Q: What does r2SCAN+rVV10 give for NaTlTeCl6 in P312?
A: The energy of formation is -1.2 eV/atom.